Simulation summary

1. (0001) hexagonal GaTe surface, Te termination above Ga: r²SCAN+rVV10 cleavage energy 15.0 meV/Å^2, half the trace of the surface stress tensor (tensile positive) 0.0 N/m